The (103) surface of Zr2Zn in I4/mmm was studied in r2SCAN, where its work function equals 4.2 eV. Within r²SCAN+D4, the (001) face of tetragonal BiHf$_{2}$ in I4/mmm is found to have a work function of 3.4 eV.